Simulation summary

formula; space group; case; method; remark; result
tantalum titanium carbide Ta5Ti2C7; R-3m; Zr on the Ti site (ZrTi), 25% Zr; r2SCAN meta-GGA; -; DOS near EF (about ±0.4 eV) 0.281 states/eV per atom
TaNbWAl9 intermetallic; Fmm2; Cd on the Al site (CdAl) (next to 8 Al, 2 Nb, 1 Ta and 1 W), 1 in 27; HSEsol; -; DOS near EF (about ±0.4 eV) 0.197 states/eV per atom
yttrium zirconium nitride Y4ZrN5; I4/m; neutral Zr on the Y site (ZrY), 30-atom cell; DFT (PBEsol); -; DOS near EF (about ±0.4 eV) 0.179 states/eV per atom
Ta5Mo3 intermetallic; P4/mmm; neutral missing Mo atom (VMo) (site 1 of 2), 32-atom cell; HSE06 hybrid DFT; -; DOS near EF (about ±0.4 eV) 0.722 states/eV per atom
tantalum palladium selenide Ta2PdSe6; C2/m; Hf on the Ta site (HfTa), 1 in 6; vdW-DF2; -; DOS near EF (about ±0.4 eV) 0.224 states/eV per atom
vanadium sulfide V5S8; C2/m; P on the vanadium site (P_{V}) (site 1 of 3), 5% P; DFT (PBEsol); -; "DOS near EF (about ±0.4 eV) 0.636 states/eV per atom; spin polarization P close to the Fermi level 15.54 %; total spin moment per cell 4.926 μB; largest local magnetic moment (spin contribution) 1.410 μB"
Sc3Co2Zn3 intermetallic; P-62m; -; M11-L; -; DOS near EF (about ±0.4 eV) 0.831 states/eV per atom
iridium silicide Ir3Si; I4/mcm; -; PBEsol+SOC; -; DOS near EF (about ±0.4 eV) 0.618 states/eV per atom
SrAgAlGa5 intermetallic; P4mm; -; rMS-RPBEl; -; DOS near EF (about ±0.4 eV) 0.282 states/eV per atom
Sc3HfAl8; Cm; neutral Sc vacancy (next to 12 Al, 1 Hf and 3 Sc), 36-atom cell; DFT (PBEsol); -; DOS near EF (about ±0.4 eV) 0.513 states/eV per atom
A15 Mo3Al; Pm-3n; Li substituting for Mo, 1 in 24; optB88-vdW; -; DOS near EF (about ±0.4 eV) 0.528 states/eV per atom
Ti3Co2Al3 intermetallic; P-62m; neutral Ti on the Co site (TiCo), 24-atom cell; DFT (PBEsol); -; DOS near EF (about ±0.4 eV) 0.798 states/eV per atom
BaGa4Al3 intermetallic; P4/mmm; Zn on the Al site (ZnAl) (8-fold site), 8.33% Zn; HSE06 hybrid DFT; -; DOS near EF (about ±0.4 eV) 0.245 states/eV per atom
Sc4AsSbBi2; P2/m; neutral missing Bi atom (VBi) (site 2 of 2), 32-atom cell; HSE06 hybrid DFT; -; DOS near EF (about ±0.4 eV) 0.199 states/eV per atom
scandium copper silicide ScCu2Si; Cmcm; neutral Si on the Cu site (SiCu), 32-atom cell; r2SCAN+rVV10; -; DOS near EF (about ±0.4 eV) 0.307 states/eV per atom
Ag2Cu3Al2 intermetallic; R3m; neutral missing Ag atom (VAg) (next to 9 Ag and 3 Cu), 28-atom cell; r2SCAN meta-GGA; -; DOS near EF (about ±0.4 eV) 0.299 states/eV per atom
Sc8P3S4; C2/m; neutral missing Sc atom (VSc) (next to 3 P and 3 S), 30-atom cell; r2SCAN+rVV10; -; DOS near EF (about ±0.4 eV) 0.374 states/eV per atom
SnGeSi4; P3m1; Ga on the Ge site (GaGe) (next to 1 Ge and 3 Si), 1 in 6; r2SCAN meta-GGA; -; DOS near EF (about ±0.4 eV) 0.077 states/eV per atom
Ca2AgCu3Sn4 intermetallic; C222; -; v2-sregTM; -; DOS near EF (about ±0.4 eV) 0.390 states/eV per atom
zirconium niobium carbide Zr5NbC6; C2/m; -; N12; -; DOS near EF (about ±0.4 eV) 0.221 states/eV per atom
AgCu2Al4 intermetallic; Fmm2; -; r2SCAN+D4; -; DOS near EF (about ±0.4 eV) 0.335 states/eV per atom
scandium silicide Sc3Si5; P31m; neutral H at an interstitial site (H_{i}), 24-atom cell; HSE06 hybrid DFT; -; DOS near EF (about ±0.4 eV) 0.225 states/eV per atom
TiMo3Se7Te; P1; Bi on the Se site (BiSe) (site 3 of 7), 1 in 14; rVV10; -; DOS near EF (about ±0.4 eV) 0.586 states/eV per atom
Ti5Nb3CN7; Cm; Bi substituting for Ti (site 3 of 4), 1 in 10; r2SCAN meta-GGA; -; DOS near EF (about ±0.4 eV) 0.376 states/eV per atom
Y2IrPt3Al4 intermetallic; P-4m2; -; MS0; -; DOS near EF (about ±0.4 eV) 0.513 states/eV per atom
Ti3Ir4In; P4/mmm; neutral Ti vacancy (site 2 of 3), 32-atom cell; DFT (PBEsol); -; DOS near EF (about ±0.4 eV) 0.543 states/eV per atom
scandium rhodium nickel germanide Sc3RhNi2Ge3; Amm2; -; AM05; -; DOS near EF (about ±0.4 eV) 0.537 states/eV per atom
lutetium ruthenium oxide Lu6RuO12; R-3; neutral F at an interstitial site (F_{i}), 38-atom cell; r2SCAN meta-GGA; -; "DOS near EF (about ±0.4 eV) 0.280 states/eV per atom; spin polarization P close to the Fermi level 51.10 %; total spin moment per cell 5 μB; largest local magnetic moment (spin contribution) 1.790 μB"
CaScPt2Ga2 intermetallic; P-3m1; neutral Pt on the Ga site (PtGa), 36-atom cell; r2SCAN+SOC; -; DOS near EF (about ±0.4 eV) 0.522 states/eV per atom
hafnium tantalum carbide HfTa3C4; I4/mmm; Nb on the Ta site (NbTa) (site 1 of 2), 1 in 12; HSE06 hybrid DFT; -; DOS near EF (about ±0.4 eV) 0.243 states/eV per atom
MoFe4Pt intermetallic; F-43m; -; BEEF-vdW; doubtful; "DOS near EF (about ±0.4 eV) 0.803 states/eV per atom; spin polarization P close to the Fermi level -9.11 %; largest local magnetic moment (spin contribution) 1.878 μB"
CoCrAs2; Pmn21; (100) surface, 5.2 Å film; rMS-RPBEl; -; "DOS near EF (about ±0.4 eV) 0.549 states/eV per atom; spin polarization P close to the Fermi level 9.48 %; largest local magnetic moment (spin contribution) 3.386 μB"